Computed values

Q: What does r2SCAN + one-dimensional multiphonon theory with HSE06 coupling give for Au on Si's site next to Bi on Si's site in diamond cubic Si (Fd-3m) (net spin 0 μB at charge 0 and 1 μB at charge -1) (remark: the spin is unsure; other routes probably dominate; such values missed their lab check badly, and real capture can be far faster)?
A: The direct nonradiative multiphonon electron capture cross section at room temperature, initial charge state 0 is 2.8e-16 cm².

Task: estimate the HSE06 hybrid DFT result for the Sc–vacancy complex (ScHf–VO) in monoclinic HfO2 (P21/c, monoclinic) (charge +2, spin 1/2, on the O site with 3 Hf at a mean 2.08 Å, about C1 symmetry, nucleus: O with 2 Hf at 2.04 to 2.16 Å and 1 Sc at 2.10 Å, 2.53 Å from the atom with the most spin).
Answer: smallest-magnitude principal value of the ¹⁷O hyperfine tensor -2.28 MHz, oxygen-17 hyperfine interaction tensor eigenvalue with the middle absolute value -2.91 MHz, ¹⁷O HFC principal value Aii (greatest in magnitude) -57.5 MHz and core-polarization contribution to the ¹⁷O isotropic hyperfine coupling constant 15.5 MHz

Q: What does r2SCAN on HSE06 geometries give for Al on Zr's site next to a vacancy of O in monoclinic ZrO2 (P21/c) (charge +2, spin 1/2, on the O site with 3 Zr at a mean 2.09 Å, about C1 symmetry)?
A: The total aluminum spin population is -0.01 electrons, the total oxygen spin population is 1.02 electrons and the total zirconium spin population is -0.01 electrons.

Q: What does optB88-vdW//rev-vdW-DF2 give for bond scission in Ta(CH3)3Cl2* to give Ta(CH3)2Cl2* and CH3* on Si-terminated TaSi2(10-12) with a pre-existing H adlayer of 13.8 atoms per nm² (1.53 nm² surface supercell) (remark: the same calculation in rev-vdW-DF2 missed its lab check on clean surfaces' barriers; the surface itself rearranges)?
A: The activation energy (Ea) relative to the adsorbed reactant state is 1.02 eV and the transition-state energy relative to the gas-phase reactant is 0.27 eV.

Task: estimate the r2SCAN meta-GGA result for the 12 non-hydroxyl O atoms (those within 4 Å of the defect) at interstitial H (charge -1; as a hydroxyl; nearest metals Ga at 2.5 Å, In at 2.7 Å, In at 3.0 Å, Ga at 3.1 Å and Zn at 3.1 Å) in amorphous InGaZnO_x (In/Ga/Zn molar ratio 1/2/1) (remark: not checked against measurements; a learned potential made the glass; it may ionize in a larger cell; metals trap two of the electrons, and in HSE06 such forms are almost never as stable as charge +1; without the cell's charged background, about 0.2 eV higher per unit of positive charge).
Answer: mean initial-state O 1s core-level shift (CLS) in binding energy vs. the same atoms without the defect 0.02 eV

Task: estimate the HSE06 (partly with r2SCAN force constants) + T-matrix and Boltzmann transport result for W substituting for C (WC) in 4H-SiC (polytype 4H, h site, charge q = +2, relaxed off-site into a configuration resembling W_i–V_C, free-carrier scattering omitted, defect density 1e20/cm³, directional average) (remark: the same calculation in r2SCAN missed its lab check on dopants that give free carriers; from a small supercell, whose images affect the defect strongly).
Answer: κ_lat at room temperature with the defects modeled as pure mass disorder 138 W/(m K)

Q: What does HSE06 on r2SCAN geometries give for an In atom (bonded to 5 O; to 6 O without the defect; 2.60 Å from the defect) at interstitial H (charge -1; as a hydroxyl; nearest metals Ga at 2.4 Å, Ga at 2.5 Å, In at 2.6 Å, In at 2.9 Å and Ga at 3.3 Å) in amorphous InGaZnO_x (In/Ga/Zn molar ratio 3/2/1) (remark: such values missed their lab check, which had only other elements; a learned potential made the glass; metals trap two of the electrons, and in HSE06 such forms are almost never as stable as charge +1)?
A: The indium-115 quadrupolar coupling C_Q is -280 MHz.

Q: What does r2SCAN meta-GGA give for the Ag interstitial (Ag_i) in alpha-Al2O3 (total magnetic moment 0 μB for q = +1 and 1 μB for q = 0) (remark: the same atoms are lower as another defect; one charge is never the lowest (negative U); from an extrapolated curve; such barriers missed their lab check, and real ones can be far lower)?
A: The Eb,n (classical, CC diagram, q = +1 before capture) is 0.07 eV and the Marcus activation energy for electron capture by the defect in charge state +1 is 0.05 eV.

Task: estimate the HSE06-D3(BJ)//r2SCAN+rVV10 with a CCSD(T) cluster correction result for the etch step (*O)3SiF + HF(g) + NH3(g) → (*O)2SiF2 + *OH + NH3(g) (HF breaking the Si-O back bond, with NH3 as the proton's relay) on α-quartz SiO2(10-10) surface with 7.6 vicinal Si-OH groups per nm² (1.31 nm² supercell) (remark: not checked against measurements; the reference surface relaxed to a lower form).
Answer: reaction energy from separated reactants to separated products 0.23 eV and ΔE_rxn from isolated reactants to adsorbed products (before desorption) -0.08 eV

Q: What does PBEsol on HSE06 geometries give for Cr substituting for La (CrLa) in hexagonal La2O3 (spin-5/2 center with charge -2 and roughly C1 symmetry) (remark: this charge is never the stable one; the ground state is unsure)?
A: The total chromium spin population is 4.29 electrons, the total lanthanum spin population is 0.22 electrons and the total oxygen spin population is 0.49 electrons.

Q: What does rev-vdW-DF2 on r2SCAN+rVV10 geometries give for the reaction Si-H + CH3OH → Si-OCH3 + H2 of one molecule with one Si-H bond in hydrogenated amorphous silicon carbide (SiC:H) with 42% H (modelled as Si40C44H60) (at one 1.48 Å bond picked as typical, with the attacked Si bonded to 1 H, 1 C and 2 Si, and the leaving H to 1 Si) (remark: not checked against measurements; the glass is a bond-switching model)?
A: The energy of the pre-reaction complex relative to the gas-phase molecule and the bare glass is 0.19 eV.

Task: estimate the r2SCAN+rVV10 result for a SnS-type SnGeSeTe monolayer with Ge and Se on top and Sn and Te on the bottom (coherent polarization switching at fixed lattice, s = path length over all atoms) (remark: not checked against measurements).
Answer: polar displacement of the metal atoms along the armchair direction at s = 0.17 Å 0.45 angstrom, polar displacement of the metal atoms along the armchair direction at s = 0.31 Å 0.38 angstrom, polar displacement of the metal atoms along the armchair direction at s = 0.47 Å 0.26 angstrom, polar displacement of the metal atoms along the armchair direction at s = 0.63 Å 0.14 angstrom and polar displacement of the metal atoms along the armchair direction at s = 0.79 Å 0.00 angstrom

Q: What does r2SCAN ΔSCF on r2SCAN+rVV10 geometries give for an Al atom (in C2H6Al; bonded to 2 C, and to 2 O of the surface) of the adsorbed product of the step O-H* + AlMe3 → O-AlMe2* + CH4 on GaN(0001) surface with 3/4 of the topmost Ga atoms terminated by OH and the remaining 1/4 by H2O (adsorbate coverage of 0.95 per nm²) (remark: not checked against measurements; the slab has an unscreened polarization field; the surface is metastable, as it has a lower form; the product may have lower forms)?
A: The ΔBE(Al 2p3/2) vs. Al bonded to 3 C in AlMe3(g) is -1.07 eV, the ΔBE_initial(Al 2p3/2) vs. Al bonded to 3 C in gas-phase AlMe3 is 0.17 eV and the final-state part of the Al 2p3/2 CLS vs. Al bonded to 3 C in gas-phase trimethylaluminum is -1.24 eV.

Task: estimate the r2SCAN ΔSCF on r2SCAN+rVV10 geometries result for a W atom (in F5W; bonded to 5 F, and to O of the surface) of the adsorbed product of the step WF6 → WF5* + F* on bare wurtzite ZnO(10-10) (coverage 0.75 per nm²) (remark: its lab check passed, but had no case like this; its calibration, in a metal, may not carry over; the product may have lower forms; less sure, as electrons probably drifted into a level that the hole pulls down; functionals disagree widely; less sure for a transition metal in a compound).
Answer: W 4f7/2 core ionization energy (relative to the vacuum level of the surface with no adsorbate, calibrated using one experimental peak) 41.82 eV

Task: estimate the LAK on r2SCAN geometries result for a Ga atom (bonded to 4 O at 1.82 to 1.91 Å) in non-crystalline Ga-Zn oxide of metal composition Ga:Zn = 2:1 (melt-quench model no. 3, without defects) (remark: such values missed their lab check; a learned potential made the glass).
Answer: ⁷¹Ga quadrupole coupling C_Q (eQV_zz/h) 23.8 MHz

Q: What does HSE06//r2SCAN+rVV10 give for a single V adatom on bare InP(110) (remark: the same calculation in r2SCAN+rVV10 missed its lab check on barriers; the adatom is metastable, as it's lower once it enters or rearranges the surface; it may sink or react before it hops; it lies within the top layers, so is no ordinary adatom; functionals disagree on its spin)?
A: The activation energy for adatom hopping along the easiest direction is 0.435 eV.

Q: What does RPBE on r2SCAN geometries give for In substituted at the Ru position in non-crystalline Ru70Ta30 (site-averaged) (remark: not checked against measurements; a learned potential made the glass)?
A: The site-substitution energy against elemental bulk In and Ru is 1.00 eV.

Q: What does ωB97X-D3(BJ) give for gaseous Si(allyl)(OMe)3⁺ (doublet, cation of: (allyl)trimethoxysilane)?
A: The shortest Si–C bond length (central atom to ligand) is 2.027 angstrom, the center-to-ligand d_max(Si–C) is 3.423 angstrom, the shortest Si–O bond length (central atom to ligand) is 1.597 angstrom, the center-to-ligand d_max(Si–O) is 1.610 angstrom, the smallest angle between two Si–O bonds at the same Si atom is 112 deg and the largest O–Si–O bond angle is 117 deg.

Task: estimate the HISS result for interstitial O near the interface of amorphous SiO2 on amorphous InGaZnO4 (model 2) (1.9 Å into the amorphous SiO2 from interface 2, bonded to 1 O at charge +1, bonded to 1 In + 1 Si at charge -2, Fermi level at the VBM of amorphous InGaZnO4, against O2 molecules) (remark: one site in one model; not checked against measurements).
Answer: formation energy of the defect with charge q = +1 -0.44 eV and formation energy of the defect with charge q = 0 1.56 eV

Q: What does HSE06 hybrid DFT give for S on N's site next to S on N's site in wurtzite AlN (P63mc) (charge -1, spin 1/2, about Cs symmetry, nucleus: Al with 4 N at 1.89 to 1.91 Å, 2.64 Å from the atom with the most spin, mean of 2 alike) (remark: the isotropic part lacks core polarization)?
A: The isotropic ²⁷Al HFCC is 5.75 MHz and the axial part b of the aluminum-27 hyperfine interaction (A∥ = A_iso + 2b) is 9.12 MHz.

Q: What does ωB97M-V/SMD//B3LYP-D4 give for the aqueous cleavage of the Ga-N bond of GaF2(H2O)-NHGa(OH)2(H2O) (a cluster model of GaN) by acid hydrolysis with H3O⁺ (3 further explicit waters, etchant at 1 mol/L, hydrolysis) (remark: this method missed its lab check; includes the metal's uptake of water; the metal may hold too few waters; forms with a further bridge, which can be much lower, were left out)?
A: The ΔGRC relative to isolated reactants (T = 25 °C) is -30.9 kJ/mol, the transition-state Gibbs energy measured from the separated reactants, for breaking of the Ga-N bond and transfer of H, 25 °C is 48.9 kJ/mol and the product-complex free energy at 25 °C, referenced to the free reactants is -52.1 kJ/mol.

Task: estimate the B3LYP-D4/C-PCM with 12 explicit outer waters result for [WO3(C9H6NO)(OH)]2− in water (octahedral, singlet, ligand bound by 1 phenolic O and 1 ring N; ligand, in any protonation state: 8-hydroxyquinolinate).
Answer: average tungsten–phenolic O bond length 2.163 angstrom, mean W–N_ring bond distance 2.357 angstrom, average W=O bond length 1.792 angstrom, average W–O(hydroxide) bond length 2.078 angstrom, number of hydrogen bonds donated to outer-sphere water molecules 1 and number of HOH···solute hydrogen bonds from the outer waters 8

Task: estimate the B3LYP-D4/C-PCM result for the second transition state in the aqueous cleavage of the Zr-N bond of ZrF3-NHZr(OH)3 (a cluster model of the oxidised surface of a nitride of Zr) by F⁻ (3 further explicit waters, etchant at 1 mol/L, a path on which the metal first binds the new group; at this point: Zr-N breaks).
Answer: imaginary frequency magnitude 78 cm⁻¹

Task: estimate the HISS result for the Ge dangling bond backed by Si_2Ge, with added H, in the interface region of SiO2 on a strain-relaxed Si0.5Ge0.5(001) substrate (at a depth of 0.6 Å in the Si0.5Ge0.5 from interface 2) (remark: one site in one model; a lower structure may be missing; the same calculation in HSE06 missed its lab check).
Answer: energy released on binding a free H atom, with the defect in charge state 0 both before and after 3.25 eV, energy released on binding a free H atom when EF lies at the top of the Si0.5Ge0.5 valence band 3.25 eV, H binding energy Eb (free-atom reference, positive if bound, EF at Si0.5Ge0.5 midgap) 3.25 eV and E_bind(H) (isolated-atom reference, exothermic positive, EF = E_CBM of Si0.5Ge0.5) 2.86 eV